| Formula | Space group | System | Functional | Remark | Result |
|---|---|---|---|---|---|
| cubic scandium trialuminide | Pm3̄m | freestanding 0.71 nm thick membrane with (111) surface orientation, made, slab of 3 atomic layers, ordered Cl adlayer (3.5 atoms/nm²) on the top surface, 300 K, transport along [101̄] | PBEsol on rescaled r2SCAN geometries | not checked against measurements | electrical conductivity normalized to the bulk value for the same constant relaxation time 0.210 |
| hexagonal tantalum nitride | P6̄m2 | diffusion of interstitial argon, stable configuration: substitutional Ar on the N sublattice plus the ejected N atom | RPBE on rescaled r2SCAN geometries | not checked against measurements; the small cell strains the interstitial, raising its energy; a lower, broken-up form of the interstitial isn't counted; the small cell strains the saddle, raising its energy; a lower path may have been missed; reaching this path from the most stable site may cost more | activation energy for migration along [001] neglecting zero-point energy 2.37 eV; migration energy E_m along [001] including r2SCAN ZPE 2.36 eV |